First-principles data

formula  symmetry  method  imaginary part of the dielectric constant due to interband transitions at 3 eV  imaginary part of the dielectric constant due to interband transitions at 5 eV
MgRhSn  F-43m, cubic  DFT (r2SCAN)  7.9  4.3